Calculated properties

Task: estimate the MACE-MPA-0 (machine-learned potential) result for a neutral interstitial H atom in Al₄GeO₈ (space group C2/m) (relative to the pure elements, supercell of 26 atoms).
Answer: formation energy E_f 0.49 eV

Q: What does DFT (PBEsol) give for WMoSi₄ (space group I4₁/amd)?
A: The theoretical band gap is 0.00 eV.

Task: estimate the DFT (PBEsol) result for a substitutional Ta impurity at the Ti site in titanium monosilicide (space group Cmmm) (1 of 16 replaced).
Answer: substitution energy E_sub 0.66 eV

Q: What does RPBE+D3 give for the (112̄0) face of Ag₂BrI (space group R3m) (4.5 Å thick film)?
A: The conduction band minimum below the vacuum level is 2.93 eV.